Within r²SCAN on r²SCAN+rVV10 geometries, a Cl atom (in BCl2; bonded to B; one of 2 alike) of reacted BCl3 (split into BCl2 (on O) and Cl (on Zn)) on wurtzite ZnO(101̄0) face after fluorination to 11.9 F atoms per nm² (surface coverage 0.75 nm⁻²) (remark: the surface is metastable, as it has a lower form; other products may be lower) is found to have a ground-state q_Bader(Cl) of -0.68 e, a Bader charge of Cl with the core hole (hole charge included) of 0.05 e, an adsorbate's uptake of Bader electrons in response to core ionisation (overstates the charge transfer) of 0.19 and a max–min spread in initial-state Cl 2p3/2 chemical shifts among like atoms of 0.13 eV.